Computed values

Calculations on an In atom (bonded to 5 O; 3.00 Å from the defect) at an O vacancy holding one H (charge -1; as H on metal; the missing O was bonded to 4 In; nearest metals Ga at 1.7 Å, In at 1.7 Å, In at 1.8 Å, In at 3.2 Å and Zn at 3.6 Å) in amorphous phase of In-Ga-Zn-O with 4:1:1 cation stoichiometry with r2SCAN meta-GGA (remark: not checked against measurements; a learned potential made the glass; it may ionize in a larger cell; metals trap two of the electrons, and in HSE06 such forms are almost never as stable as charge +1; without the cell's charged background, about 0.2 eV higher per unit of positive charge; with the core hole its sign may differ) yield an In 1s XPS binding energy shift (initial-state approximation) referenced to the mean of all In sites in the defect-free film of 0.15 eV and an In 1s binding energy shift in the initial-state approximation, relative to the same atom without the defect of -0.24 eV. Calculations on single-layer PtS2 stacked on single-layer GaS in the parallel AbbA BcA arrangement (registry given bottom first, anions in caps, strained to a shared lattice constant a) with r2SCAN+rVV10 (remark: not checked against measurements) yield a theoretical E_gap of 1.68 eV.